| crystal | space group | theory | heat of formation [eV/atom] |
|---|---|---|---|
| SnGeSc4Te8 | R3m | PET-MAD-S 1.6 (machine-learned potential) | -1.00 |